Simulation summary

[LAK on r2SCAN geometries] amorphous In-Zn mixed oxide with a molar In-to-Zn ratio of 1:2, O atom (bonded to 1 In and 4 Zn; to 1 In and 3 Zn without the defect; 3.97 Å from the defect) at an O vacancy (charge +2; the missing O was bonded to 2 In and 2 Zn; nearest metals Zn at 2.2 Å, Zn at 2.7 Å, In at 2.8 Å, In at 3.0 Å and Zn at 3.1 Å) (remark: such values missed their lab check; a learned potential made the glass): ¹⁷O quadrupolar coupling constant C_Q = -1.25 MHz
[transition-state theory on HSE06-D3(BJ)//r2SCAN+rVV10 with a CCSD(T) cluster correction] H/4H-SiC(0001) at a coverage of one H on every surface Si site, etch step (*C)3Si• + SF4(g) → (*C)3SiF + SF3(g) (the dangling bond taking F from SF4), periodic slab with a lateral area of 0.98 nm² (remark: this method missed its lab check on barriers; on the hexagonally stacked one of this polytype's two terraces; semilocal DFT tends to lower or remove radicals' barriers): log10(r/s⁻¹) for barrier crossing per vacant site from the gas at 1 Torr and 25 °C = -8.5, log10(r/s⁻¹) for barrier crossing per vacant site from the gas at 1 Torr and 250 °C = -3.8, log10(r/s⁻¹) for barrier crossing per vacant site from the gas at 1 Torr and 600 °C = -1.0, base-10 logarithm of the first-order rate constant in s⁻¹ for reaction of the adsorbed reactant at 25 °C = 0.0, base-10 logarithm of the first-order rate constant in s⁻¹ for reaction of the adsorbed reactant at 250 °C = 5.6
[DD-r2SCAN + one-dimensional multiphonon theory with HSE06 coupling] A-type lanthana, point defect Ti_La, μ_tot(q = 0) = 1 μB, μ_tot(q = -1) = 0 μB, q = -1 in a metastable atomic configuration (remark: a lower electronic state was found; from an extrapolated curve; such values missed their lab check badly, and real capture can be far faster): direct non-radiative multiphonon capture cross-section for electrons at 300 K, defect initially in charge state 0 = 9e-15 cm²
[r2SCAN molecular dynamics] reconstructed OH-terminated amorphous InGaZnO₄ surface after OH-to-Cl exchange at 3.4 nm⁻², recoil ejection of Zn from the surface, kick along the outward normal to the Zn atom, which has 3 Zn-O and 1 Zn-Cl bonds to the surface and lies 1.79 Å below the highest atom, 1.16 nm² cell at 0 K, one trajectory after a recoil of 14.59 eV, the departing fragment being the kicked atoms with any ligands that hung on them, less any that have broken away (remark: a learned potential made the glass): out-of-plane kinetic energy of the departing fragment at 66.41 fs = 4.88 eV, out-of-plane kinetic energy of the departing fragment at 81.41 fs = 3.88 eV, out-of-plane kinetic energy of the departing fragment at 96.41 fs = 3.12 eV, out-of-plane kinetic energy of the departing fragment at 114.41 fs = 2.18 eV, out-of-plane kinetic energy of the departing fragment at 135.41 fs = 1.32 eV, out-of-plane kinetic energy of the departing fragment at 165.41 fs = 0.88 eV
[LAK on r2SCAN geometries] a-InGaZnO (In:Ga:Zn = 3:2:1), In atom (bonded to 5 O at 2.06 to 2.27 Å), quenched sample no. 3, free of defects (remark: such values missed their lab check, which had only other elements; a learned potential made the glass): ¹¹⁵In NMR quadrupolar coupling parameter C_Q = -259 MHz
[PBEsol] polar Pca2₁ ZrO₂ containing Nd on 6.25% of cation sites together with compensating O-site vacancies on 1.56% of O sites, (111) epitaxial film, biaxial strain of 0%, alloy modelled by one Zr₃₀Nd₂O₆₃ SQS, spatially uniform switching via a tetragonal structure (remark: not checked against measurements): polarisation switching barrier = 37.8 meV per formula unit, energy difference between the reversed and initial states at fixed dopant positions = 26.9 meV per formula unit, ½ΔP on switching, c-axis component = 47.7 μC/cm²
[r2SCAN] amorphous In-Ga oxide (In:Ga = 3:1), O atom (bonded to 3 In and 1 Ga; 2.96 Å from the defect) at an O vacancy holding one H (charge +1; as H on metal; the missing O was bonded to 4 In; nearest metals In at 2.0 Å, In at 2.2 Å, In at 2.4 Å, In at 2.6 Å and In at 3.3 Å) (remark: such values missed their lab check; a learned potential made the glass): ¹⁷O quadrupolar coupling constant C_Q = -1.43 MHz, electric field gradient asymmetry parameter = 0.05
[HSE06] defect complex of an oxygen vacancy and an added nitrogen atom near the a-La₂O₃/a-HfO₂ heterointerface, depth in a-HfO₂ = 0.5 Å, relative to interface 1 (remark: one site in one model; this method missed its lab check): A_iso(14N) of the atom with the highest spin population, q = 0 = 20.2 MHz
[r2SCAN] rhombohedral LAO, point defect As_La: d_min(As–O), q = -2 = 1.97 Å, As off-site displacement, q = -2 = 0.68 Å
[r2SCAN] disilicon dinitride oxide (space group Cmc2₁), point defect Sc_Si, net magnetization 1 μB (q = 0), 0 μB (q = -1): mass-weighted lattice relaxation ΔQ between the 0 and -1 charge states = 1.25 amu^½ Å, largest single-atom relaxation between charge states 0 and -1 = 0.10 Å
[HSE06+D3(BJ)] Mo on Al's site near the interface of amorphous Al2O3 on monolayer MoS2, 5.0 Å into the amorphous Al2O3 from interface 1, at a site bonded to 4 O (remark: one site in one model): M_tot (spin) for charge state +3 = 0.00 μ_B, shortest bond distance from the Mo atom, to a neighbouring O, charge state +3 = 1.718 Å, intrinsic atomic orbital charge, Mo atom, q = +3 = 2.03 e
[r2SCAN] titanium disilicide (space group Fddd), freestanding (010) thin film (t = 0.62 nm), a the smallest lattice constant and c the largest, thickness 9 atomic layers, Si outermost on each face with the cut 0.72 Å above the next Ti layer, ordered one-sided adsorption of 4.9 O atoms per square nanometer on top: separation of atomic planes 1 and 2 from the top after relaxation = 0.568 Å, separation of atomic planes 2 and 3 from the top after relaxation = 0.712 Å, separation of atomic planes 3 and 4 from the top after relaxation = 0.604 Å
[HSE06] C vacancy with 2 N in place of 2 Si beside it near the interface of SiO2 on the polar faces of 4H-SiC, interface 1 (SiO₂ on the silicon face, (0001), of 4H-SiC), 3.8 Å into the 4H-SiC (remark: one site in one model; this method missed its lab check): A_iso(29Si) of the atom with the highest spin population, q = +1 = -258.8 MHz
[PBEsol] niobium at the coincidence-lattice interface between Ru(0001) and the Ta-terminated (0001) face of WC-type TaN, 1.01 nm² of interface per solute atom, surface cell ratio 16:13, relative rotation 13.9°, residual TaN strain 2.2% / 2.2% (remark: the same calculation in r2SCAN missed its lab check; an idealized interface, with no sites tried inside the TaN; the conductor would break within itself first): Rice-Wang strengthening energy per solute atom (positive = strengthening, negative = embrittling), solute remaining on the TaN surface = 1.64 eV
[ωB97M-V/SMD//B3LYP-D4] aqueous hydrolysis of the silicon–nitrogen bond by H2O in silicon nitride modeled as the Si(OH)₃-NHSiH₃ cluster, associative route in pure H₂O, 2 explicit waters in addition to the reactants (remark: this method missed its lab check; the change with temperature is unreliable; ωB97M-V's Si-N barriers are far below those from measured etch rates): activation free energy at 80 °C (largest rise from the reactants or any earlier minimum) = 104.2 kJ mol⁻¹, per-bond log10 TST rate (rate in s⁻¹) in water alone at T = 80 °C = -2.5, activation free energy at 160 °C (largest rise from the reactants or any earlier minimum) = 120.0 kJ mol⁻¹, per-bond log10 TST rate (rate in s⁻¹) in water alone at T = 160 °C = -1.5
[HSE06 ΔSCF on r2SCAN geometries] a-InGaZnO (In:Ga:Zn = 1:4:1), In atom (neighbours O at 2.04, 2.09, 2.18, 2.19 and 2.33 Å; nearest metal Zn at 3.15 Å; 2.38 Å from the defect) at an O vacancy (charge +2; the missing O was bonded to 1 In, 1 Ga and 1 Zn; nearest metals Zn at 2.2 Å, In at 2.4 Å, Ga at 2.7 Å, Ga at 3.2 Å and Ga at 3.8 Å) (remark: not checked against measurements; a learned potential made the glass; without the cell's charged background, about 0.2 eV higher per unit of positive charge): In 3d core-level shift (CLS) from the mean In binding energy in the pristine film = 0.78 eV